Simulation summary

CsCu₇Sn₈ [P-3m1, No. 164]
functional: DFT-LDA
shear modulus: 26 GPa
elastic modulus: 69 GPa

ordered Sr₀.₅Ca₀.₅O₂ [C2, No. 5]
functional: HSE
calculated band gap: 5.24 eV

In₄Sn₃Ta₃S₂₀ [P1, No. 1]
functional: r²SCAN
bulk elastic modulus: 23 GPa

Ba₂CuScO₃Te (001) surface [P4/nmm, No. 129]
functional: r2SCAN+rVV10
surface energy per unit area: 0.74 J/m^2

BaZrO₂Te [P4mm, No. 99]
functional: r²SCAN
calculated minimum direct band gap: 2.07 eV

Sr₄YBi₂AlO₁₂ [R-3, No. 148]
functional: r2SCAN+rVV10
volume: 13.7 A^3/atom

Pd₂AgHg [Amm2, No. 38]
functional: r²SCAN
shear modulus: 35 GPa
elastic modulus: 96 GPa

L12 ZrIr3 [Pm-3m]
functional: r²SCAN
average vacancy-set energy: 2.98 eV

HfW2O8 [P213]
functional: r²SCAN
magnetization M: 0.00 μ_B/atom

Ce₃N₄ [I-43d, No. 220]
functional: HSE
calculated band gap: 2.49 eV

BeSnF₄ [R3, No. 146]
functional: the RPA on parting layers (on PBEsol's orbitals, with r2SCAN+rVV10's spacing and relaxation)
RPA exfoliation energy: 81.1 meV/Å^2

face-centered cubic platinum (100) surface
functional: r²SCAN
surface energy per unit area: 2.09 J/m^2
measured: Pt (Fm-3m): mean surface energy 2.28 J/m² (at the melting point)

V3O7 [P21/c]
functional: r2SCAN+D4
shear modulus: 13 GPa
elastic modulus: 32 GPa

low-pressure magnesium boronitride (21-30) surface
functional: r²SCAN
surface energy per unit area: 1.23 J/m^2

ZnBeAlPN₄ [Pc, No. 7]
functional: r²SCAN
mass density: 4.17 g/cc
formation energy ΔEcp relative to the most competing phases: -19 meV per atom
cohesive energy (E_coh): 5.00 eV per atom

La₃SbO₇ [Cmcm, No. 63], Hᵢ defect
functional: r2SCAN, against HSE06's band edges
donor energy level below the bottom of the conduction band: 1.06 eV
acceptor ionisation energy (EA − EV): 3.55 eV
energy separation between the deepest defect level and the nearest band edge: 1.06 eV
formation energy of H_i⁺ at the VBM relative to H₂ gas: -1.87 eV